First-principles data

Compound	Case	Functional	Remark	Electric quadrupole coupling constant C_Q of the O-17 nucleus [MHz]	η (EFG)
InGaZnO4 in the amorphous phase	O atom (bonded to 3 In and 1 Zn; 3.74 Å from the defect) at interstitial H (charge -1; as H on metal; nearest metals In at 1.8 Å, Zn at 2.0 Å, Ga at 2.9 Å, Ga at 3.0 Å and Ga at 3.2 Å)	r2SCAN meta-GGA	such values missed their lab check; a learned potential made the glass; usually not the lowest form at this charge; includes a lasting rearrangement of the glass	-2.47	0.59